Simulation summary

We ran DFT-r2SCAN on a Zn atom (bonded to 4 O; 3.88 Å from the defect) at interstitial H (charge -1; as a hydroxyl; nearest metals Zn at 2.4 Å, Zn at 2.5 Å, Ga at 2.5 Å, Ga at 2.5 Å and In at 2.8 Å) in amorphous form of InGaZnO₄ (remark: not checked against measurements; a learned potential made the glass; metals trap two of the electrons, and in HSE06 such forms are almost never as stable as charge +1; without the cell's charged background, about 0.2 eV higher per unit of positive charge; with the core hole its sign may differ) and found that its Zn 1s BE shift (initial state only) vs. mean Zn BE of the defect-free film is -0.63 eV and its initial-state ΔBE(Zn 1s) vs. the same atom without the defect is -0.21 eV. When boron-doped wurtzite Al₀.₆₇Sc₀.₃₃N (16.7% of cation sites) ((0001) film under +2% biaxial strain, one quasirandom Al₂₄Sc₁₆B₈N₄₈ supercell, lowest of the unconstrained polarization-reversal paths found, 48 f.u. reversed) is calculated with r2SCAN+rVV10, the V/N_cation at the transition state is 22.20 Å³, the c/a ratio at the transition state is 1.450 and the calculated bandgap (at the transition state) is 2.43 eV.